We ran PBEsol on Sn2FeLiO6 in R3 (remark: not the ground state) and found that its hole effective mass (harmonic mean over directions) is 1.850 m_0, its Hill shear modulus is 60.99 GPa, its Young's modulus E in the Hill approximation is 159.2 GPa, its single-crystal elastic constant C11 is 253.7 GPa, its single-crystal elastic constant C12 is 110.9 GPa and its single-crystal elastic constant C13 is 75.58 GPa.
We ran BEEF-vdW on Ra2YPO6 in Fm-3m (remark: doubtful) and found that its hole effective mass (harmonic mean over directions) is 2.143 m_0.
We ran HSE06 on AuGaSe2 in I-42d (remark: doubtful: the gap is so narrow that the bands may be inverted) and found that its hole effective mass (harmonic mean over directions) is 0.079 m_0.
When ordered Ga0.5Al0.5Sb in I-42d is calculated with PBEsol, the hole effective mass (harmonic mean over directions) is 0.105 m_0, the Hill shear modulus is 30.15 GPa, the Young's modulus E in the Hill approximation is 75.99 GPa, the single-crystal elastic constant C11 is 81.01 GPa, the single-crystal elastic constant C12 is 38.84 GPa and the single-crystal elastic constant C13 is 38.78 GPa.